Calculated properties

Within PBEsol, BaCo2CN (Fmmm, orthorhombic) (-1.5% biaxial strain in the (001) plane) is found to have a longest distance from Ba to its first shell of neighbours of 3.267 Å and a strain normal to the (001) plane of 1.075 %.
Within EAM (force field), L10 AuCu (P4/mmm) (-1% biaxial strain in the (001) plane) (remark: doubtful: it relaxed to a cell whose proportions differ from the given one's by over 8%) is found to have a lowest optical phonon at the zone centre (negative if imaginary) of 132.6 cm⁻¹.
CoPd3Ge2Si2 (Pm) was studied in PBEsol, where its mean distance from the Pd site to its 10 nearest neighbours equals 2.668 Å.
Within PBEsol, Zn3Te2S (Cmc2_1, orthorhombic) is found to have a hole mass (harmonic mean over directions) of 0.310 m_e.